DFT results

compound; symmetry; theory; magnetic moment [μB per atom]
Lu3Ni2Si3; Cmcm, no. 63; DFT-PBE; 0.00